Simulation summary

## gallium-doped Hf0.5Zr0.5O2, antipolar orthorhombic phase (Pbca), 6.25% of cation sites doped, 1.56% of oxygen sites vacant as compensation, lattice-matched to the polar phase's (001) plane under +1% biaxial strain, own minimum-energy orientation, cation disorder from a single Hf15Zr15Ga2O63 SQS
r2SCAN results
remark: not checked against measurements
smallest of the three pseudocubic lattice parameters: 4.978 angstrom
intermediate edge length of the pseudocubic cell: 5.089 angstrom
longest pseudocubic axis: 5.316 angstrom

## amorphous oxide with a metal composition of In:Ga:Zn = 2:1:2, Zn atom (bonded to 4 O; 3.86 Å from the defect) at an O vacancy (charge 0; the missing O was bonded to 3 In and 1 Ga; nearest metals Ga at 1.6 Å, In at 1.9 Å, In at 2.4 Å, In at 2.4 Å and Ga at 3.5 Å)
HSE06 on r2SCAN geometries results
remark: such values missed their lab check; a learned potential made the glass
C_Q(⁶⁷Zn): 11.6 MHz

## AlN(0001) with every outermost Al atom capped, 75% by NH2 and 25% by NH3, reaction N-H* + MoO2Br2 → N-MoO2Br* + HBr, 10 Pa gas pressure, 1.00 nm² cell
transition-state theory on ωB97M-V//r2SCAN+rVV10 results
remark: not checked against measurements; the adsorbed by-product has given its proton to another atom; the polar slab has an unscreened field
Ea,des of the gaseous product at 250 °C (Arrhenius): 0.42 eV
base-10 logarithm of the product desorption rate constant in s⁻¹ at 250 °C: 11.8

## H_i in a melt-quenched a-InGaZnO4 model, dT/dt = -3 K/ps during the quench, site average
HSE06 (relaxed in HSE06) results
remark: a learned potential made the glass; not checked against measurements; only 11 of 32 sites gave a value; in r2SCAN it would probably ionise first at some sites; a larger cell would probably lower r2SCAN's barrier at most sites
minimum one-step migration barrier of H from a metal cation to a lattice oxygen, giving OH, in the -1 charge state: 1.16 eV

## pseudomorphic Ru on fcc Co(111)
r2SCAN+rVV10 results
remark: this method missed its lab check on wetting
per-atom energy of deposited monolayer 1 relative to the unstrained bulk metal (negative if the film wets the substrate): 0.61 eV
ΔE per atom for adding monolayer 2 from unstrained bulk metal: 0.63 eV
ΔE per atom for adding monolayer 3 from unstrained bulk metal: 0.57 eV
Δγ for the first monolayer, bulk-metal reference: 1.84 J m⁻²
adsorption energy per atom of the first monolayer, free-atom reference (positive = exothermic): 6.06 eV
energy change per atom on swapping the first monolayer with the substrate's outermost layer: 0.21 eV

## surface-fluorinated monoclinic ZrO2(-111) (F coverage: 18.0 atoms/nm²), ligand transfer F* + HBr → Br* + HF, which hands Br to a top Zr atom (originally bonded to 5 F and 3 O), simulation cell with a 1.33 nm² cross-section parallel to the surface
ωB97M-V//r2SCAN+rVV10 results
remark: not checked against measurements; the ligand ends on another atom; the starting site has a lower form; the surface is metastable, as it has a lower form
reaction energy from the separated reactants to the separated products: 0.29 eV

## Si(100)-(2×1) surface with one NH2 and one H per dimer and all NH2 groups aligned on one side of the row, reaction N-H* + SiMe3(NMe2) → N-SiMe3* + HNMe2 (SiMe3(NMe2) = (dimethylamino)trimethylsilane), 10 Pa gas pressure, 1.18 nm² cell
transition-state theory on r2SCAN+rVV10 results
remark: this method missed its lab check on sticking probabilities
log10 of the site-normalized net reaction rate in s⁻¹ at 150 °C, with competing channels neglected: -11.8
log10 of the site-normalized net reaction rate in s⁻¹ at 250 °C, with competing channels neglected: -10.1
log10 of the site-normalized net reaction rate in s⁻¹ at 350 °C, with competing channels neglected: -8.8
log10 of the site-normalized net reaction rate in s⁻¹ at 450 °C, with competing channels neglected: -7.9

## layered hexagonal (held flat) AlN with Gd on 8.33% of the cation sites, clamped to the wurtzite phase's (0001) plane at +2% biaxial strain, one quasi-random Al44Gd4N48 cell
r2SCAN+rVV10 results
mean Bader net atomic charge on aluminum: 2.52 e
mean Bader net atomic charge on gadolinium: 1.84 e
mean Bader net atomic charge on nitrogen: -2.46 e

## indium zinc oxide (amorphous, 1 In per 3 Zn), O atom (neighbours Zn at 1.91 Å (which has 3 O), Zn at 2.06 Å (5 O), Zn at 2.13 Å (5 O), In at 2.16 Å (5 O)), quenched structure 4, no defects, broadening of 1 eV, energy axis shifted so the ZnO peak matches experiment
LAK with a full core hole on r2SCAN geometries results
remark: not checked against measurements; a learned potential made the glass
X-ray absorption cross-section σ at O K-edge peak 1 of 4: 0.91 Mb
σ_abs at O K-edge peak 2 of 4: 0.88 Mb
O K-edge XANES peak cross-section (peak 3 of 4): 0.79 Mb
photoabsorption cross-section σ at O K-edge peak 4 of 4: 0.40 Mb

## gaseous NbOCl3 in the saturated vapor over solid NbOCl3, one-dimensional polymer, space group P-421m, primitive-cell Z = 4
rev-vdW-DF2 results
remark: this method missed its lab check on differences between like compounds; melting and decomposition are ignored; the crystal's vibrations may need more k-points; this functional's sublimation energies depend on the pseudopotentials
mol. frac. at temp. where VP is 1 Torr: 1

## bare NiSi(010), in the setting Pnma, whose b is the shortest axis, I atom (bonded to Si of the surface) of reacted HI (split into I (on Si) and H (on Si)), coverage 0.89 per nm²
PBEsol ΔSCF on r2SCAN+rVV10 geometries results
remark: not checked against measurements; the thin slab distorts; the surface is metastable, as it has a lower form; other products may be lower
I 3d5/2 core-electron binding energy shift (ΔCEBE) relative to I bound to H in an isolated HI molecule once the adsorbate-free substrate's work function is added: -3.58 eV

## Ni5Al3 (space group Cmmm), r2SCAN structure, axes c < a < b
HSE06 results
specific Sharvin conductance, (111) plane: 0.588 ×10¹⁵ S/m²

## amorphous Si2N2O slab bearing NH2 (1.7 nm⁻²), OH (3.4 nm⁻²) and NH (3.4 nm⁻²), reaction O-H* + SiMe3(NMe2) → O-SiMe3* + HNMe2 (SiMe3(NMe2) = (dimethylamino)trimethylsilane), cell footprint 1.18 nm²
HSE06-D3(BJ)//r2SCAN+rVV10 results
remark: r2SCAN+rVV10 missed its lab check on barriers; its edge-sharing tetrahedra may be unusually reactive; one patch of a glass that a learned potential made; the slab has a lower form
activation barrier from the adsorbed state: 0.55 eV
transition-state level, with the zero of energy at the separated reactants: -0.31 eV

## Ti at the Σ7 (321)[-111] symmetric tilt grain boundary in fcc Ir, one solute atom per 0.83 nm²
RPBE results
remark: the same calculation in r2SCAN missed its lab check
solute segregation energy to the lowest-energy site from a substitutional site in bulk Ir (negative if bound): -0.04 eV

## a free-standing (110) film of 8 cation layers cut from polar orthorhombic (Pca21) Hf0.5Zr0.5O2, polar axis c, Hf and Zr in alternate planes, with 3 × (O replaced by NH) on each face per 37 Å² cell
r2SCAN+rVV10 results
remark: not checked against measurements
polar displacement in the middle of the film as a fraction of the bulk value, along the bulk displacement direction: 87 %
magnitude of the in-plane relative cation–anion displacement in the middle of the slab: 0.251 angstrom
unsigned cation–anion polar displacement along the film normal at mid-thickness: 0.000 angstrom

## gaseous WO2Cl, name: chlorodioxotungsten
ωB97X-D3(BJ) results
net Hirshfeld charge on the W atom: 0.77 e
partial charge per O atom (Hirshfeld): -0.32 e
net Hirshfeld charge on the Cl atom: -0.12 e
spin population (Hirshfeld) of the tungsten atom: 0.98
Hirshfeld spin population on each O atom: 0.00
spin population (Hirshfeld) of the chlorine atom: 0.01

## the reaction HCOOH* → COOH* + H* on Rh(111) precovered with 6.0 Cl per nm², 1.01 nm² cell
r2SCAN+rVV10//rev-vdW-DF2 results
remark: the same calculation in rev-vdW-DF2 missed its lab check on clean surfaces' barriers; the slab's lower magnetic state isn't used
activation energy from the adsorbed reactant: 0.52 eV
Ea of the reverse step, with the products adsorbed apart as the reference: 0.87 eV

## amorphous SiO2 surface with an OH density of 4.1 nm⁻², reaction O-H* + Ru(EtCp)(dmpd) → O-Ru(EtCp)* + Hdmpd (Ru(EtCp)(dmpd) = (2,4-dimethylpentadienyl)(ethylcyclopentadienyl)ruthenium) at a full inhibitor layer of (dimethylamino)trimethylsilane (bound by SiMe3(NMe2) + H* → SiC3H9* + C2H7N; 2.8 per nm²), cell footprint 1.45 nm²
rev-vdW-DF2//r2SCAN+rVV10 results
remark: not checked against measurements; one patch of a glass that a learned potential made; the slab has a lower form
E(adsorbed products) − E(separated reactants): 1.84 eV
reaction energy from the separated reactants to the separated products: 1.57 eV

## monoclinic HfO2, phosphorus substitutional on hafnium, spin state with total moment 0 μB for defect charge +1 and 1 μB for defect charge 0, metastable form of the defect at charge +1
DD-r2SCAN + one-dimensional multiphonon theory with HSE06 coupling results
remark: one charge is never the lowest (negative U); the carrier changes its orbital on the way; one vibration describes it poorly; from an extrapolated curve; other routes probably dominate; such values missed their lab check badly, and real capture can be far faster
direct MPE electron capture cross section at 300 K (initial charge +1): 3.9e-15 cm²

## cubic diamond (C), substitutional cadmium, net charge -2 e
r2SCAN results
direction-independent on-site spring constant k of cadmium: 42.5 eV/Å²

## amorphous oxide with a metal composition of In:Ga:Zn = 3:1:2, In atom (bonded to 4 O; to 5 O without the defect; 2.14 Å from the defect) at an O vacancy (charge 0; the missing O was bonded to 4 In; nearest metals In at 1.7 Å, In at 2.1 Å, In at 2.2 Å, In at 2.4 Å and Ga at 3.4 Å)
HSE06 on r2SCAN geometries results
remark: such values missed their lab check, which had only other elements; a learned potential made the glass; includes a lasting rearrangement of the glass
¹¹⁵In NQCC (C_Q): 200 MHz

## K–La pair (neutral atoms, isolated), lowest-energy state found, μ > 0 for La(δ+) polarity
scalar-relativistic r2SCAN results
μ(R = 1.2 Å): 2.54 D
μ(R = 1.3 Å): 0.02 D
μ(R = 1.4 Å): 0.59 D
μ(R = 1.5 Å): 0.34 D
μ(R = 1.6 Å): 0.34 D
μ(R = 1.8 Å): -0.53 D

## gaseous MoBr2(CO)⁺, quartet, cation of: dibromo(carbonyl)molybdenum
ωB97X-D3(BJ) results
net Hirshfeld charge on the Mo atom: 0.73 e
partial charge per Br atom (Hirshfeld): 0.02 e
Hirshfeld fragment charge of CO: 0.22 e
spin population (Hirshfeld) of the molybdenum atom: 2.44
Hirshfeld spin population on each Br atom: 0.19
carbonyl ligand Hirshfeld spin population: 0.18

## amorphous Si3N4 surface with 4.3 NH2 nm⁻² and 4.3 NH nm⁻², full inhibitor layer of pivalic acid (bound by tBuCOOH + NH2* → C5H9O2* + NH3), in-plane cell area 1.16 nm², areal density of 3.4 molecules/nm²
r2SCAN+rVV10 results
remark: one patch of a glass that a learned potential made; the slab has a lower form
mean O–Si bond distance between adsorbate and surface: 1.69 angstrom
Bader charge of the largest adsorbed moiety of a molecule, averaged over the molecules: -0.86 e
inhibitor-induced change in the dipole moment of the cell, relative to the uninhibited surface, positive if its positive end points away from the surface: -0.33 e Å

## Sr-doped monoclinic HfO2 (P21/c) with Sr on 3.12% of cation sites and charge-compensating vacancies on 1.56% of O sites, lattice-matched to the polar phase's (111) plane under +3% biaxial strain, own minimum-energy orientation, cation disorder from a single Hf31SrO63 SQS
r2SCAN+rVV10 results
ECN of Sr: 5.8
average length of bonds to Sr: 2.413 angstrom
ECN of Hf: 6.6
average length of bonds to Hf: 2.126 angstrom
ECN of O: 3.3
average length of bonds to O: 2.126 angstrom

## Ce-doped o-HfO2 (Pca2₁) at 12.5% of the cation sites, with the dopants layered in successive adjacent cation planes perpendicular to b, zero stress, Hf28Ce4O64 supercell, lowest-energy unconstrained polarization switching path found for 32 formula units
HSE06 on r2SCAN+rVV10 geometries results
remark: not checked against measurements
energy barrier to polarisation reversal, ΔEb: 58.5 meV per formula unit

## surface reaction MoH2(ads) + H(ads) → MoH(ads) + H2(ads) on Mo(321)
r2SCAN+rVV10//rev-vdW-DF2 results
remark: this method puts whole depositions too far uphill
ΔrE for separately adsorbed species: 1.08 eV

## bare, unpassivated (0001) surface of the α polymorph of Al2O3, N atom (in C8H24N4Ta; bonded to 2 C and Ta; one of 2 alike) of reacted Ta(NMe2)5 (split into C8H24N4Ta (on Al and O) and C2H6N (on Al)), 0.73 nm⁻² coverage
r2SCAN on r2SCAN+rVV10 geometries results
remark: other products may be lower
net Bader charge of the nitrogen atom in the ground state: -1.22 e
QTAIM charge of N in the presence of the core hole, including the hole's charge: -1.18 e
number of electrons gained by the adsorbate on core-hole formation from Bader analysis, which overestimates the charge transfer: 0.19
spread of the N 1s initial-state shifts across like atoms (highest minus lowest): 0.32 eV

## one Sn atom on free-standing pristine monolayer 1H-WSe2, where it lands
r2SCAN+rVV10 results
Bader charge on the Sn atom: 0.17 e
Sn magnetic moment (Hirshfeld): 1.46 μB
total spin moment M_tot: 2 μB
shortest Sn-Se distance: 2.70 angstrom

## H_i near the Si3N4/Al0.25Ga0.75N interface, both polar faces of Al0.25Ga0.75N, 5.8 Å into Al0.25Ga0.75N from interface 2, N face (000-1) of Al0.25Ga0.75N against Si3N4, bonded to 1 N at charge +1 and to 3 Al at charge -1
r2SCAN results
remark: one site in one model; shallow levels aren't counted; its depth differs with its charge
stable charge state at the VBM of Al0.25Ga0.75N: 1 e
q (EF at Al0.25Ga0.75N CBM): -1 e

## Si0.5Ge0.5(100)-(2×1) slab with one H adsorbed on each atom of the surface dimers, reaction Si-H* + SiH4 → Si-SiH3* + H2, 10 Pa gas pressure, 1.22 nm² cell
transition-state theory on optB88-vdW//r2SCAN+rVV10 results
remark: r2SCAN+rVV10 missed its lab check on sticking probabilities; one random arrangement of the alloy; other bonds change too; with estimated vibrations
decadic logarithm of the rate coefficient in s⁻¹ for reaction out of the adsorbed state at 250 °C: -8.2

## Al-doped monoclinic HfO2 (P21/c) with Al on 6.25% of cation sites and charge-compensating vacancies on 1.56% of O sites, lattice-matched to the polar phase's (001) plane under -2% biaxial strain, own minimum-energy orientation, cation disorder from a single Hf30Al2O63 SQS
r2SCAN+rVV10 results
remark: not checked against measurements
theoretical bandgap (counting any defect levels): 4.39 eV